Ga at the As site near the cation-terminated In₀.₅Ga₀.₅As(001) interface with Al₂O₃ on top, interface 1 (Al₂O₃ on the upper cation-terminated (001) face of In₀.₅Ga₀.₅As), 2.6 Å into In₀.₅Ga₀.₅As, bonded to 2 Ga + 2 In
functional: TASK
remark: one site in one model; one charge is only metastable; includes a wider rearrangement of the stack; not converged with the cell's size; its depth differs with its charge; the same calculation in HSE06 missed its lab check
(+1/0) charge transition level above the VBM of In₀.₅Ga₀.₅As: -0.24 eV